bare C54-TiSi2(001), surface Ti atom (bonded to 8 Si, and to Cl and Mo of the adsorbate; 0.1 Å above the adsorbate-free surface's top heavy atom) beside reacted MoOCl4 (split into Cl2Mo (on Si and Ti), O (on Si and Ti) and 2 × Cl (on Ti)), coverage 0.64 per nm² | PBEsol ΔSCF on r2SCAN+rVV10 geometries (remark: its lab check passed, but had no case like this; the thin slab distorts; the surface is metastable, as it has a lower form; its calibration, in a metal, may not carry over; other products may be lower) | Ti 2p3/2 core-level binding energy relative to EF (calibrated against one experimental peak): 454.00 eV